DFT results

formula & system & method & remark & length of the new Cl-Al bond in the product [Å] \\
\hline
α-AlF3(01-12) with one added AlF3 unit & ligand transfer F* + SiCl2(CH3)2 → Cl* + SiFCl(CH3)2, which hands Cl to the added Al atom (originally bonded to 5 F), 1.92 nm² cell & r2SCAN+rVV10 & - & 2.06 \\
F-terminated α-Al2O3(0001) (15.3 F/nm²) & ligand transfer F* + AlCl(CH3)2 → Cl* + AlF(CH3)2, which hands Cl to a top Al atom (originally bonded to 3 O and 3 F), 1.37 nm² cell & r2SCAN+rVV10 & a surface atom is also pulled from its site; the product has a lower form & 2.05 \\